{"compound": "ZnO", "system": "Na–Ag defect pair (Na_Zn–Ag_Zn), charge 0, spin 1, about Cs symmetry, nucleus: Zn with 4 O at 1.95 to 2.02 Å, 3.25 Å from the atom with the most spin, mean of 2 alike", "method": "PBEsol on HSE06 geometries", "remark": "the isotropic part lacks core polarization", "isotropic ⁶⁷Zn hyperfine coupling a [MHz]": -3.38, "axial ⁶⁷Zn hyperfine coupling b (A∥ = a + 2b) [MHz]": 0.56}